AlNbO4 (space group I-4m2), -2% biaxial strain in the (001) plane by HSE06+BSE -> E_b^exc of the direct-exciton ground state 0.503 eV, energy of the lowest optically active exciton 2.533 eV
wurtzite-derived Mg2PN3 by HSE06+BSE -> E_b^exc of the direct-exciton ground state 0.612 eV, n at 589 nm including e–h interaction 2.157